First-principles data

optB86b-vdW on r2SCAN geometries gives Zn_i migration in zirconium in P6_3/mmc (remark: the same calculation in r2SCAN missed its lab check; a lower path may be missing) an energy of the highest saddle above the substitutional guest of 2.14 eV.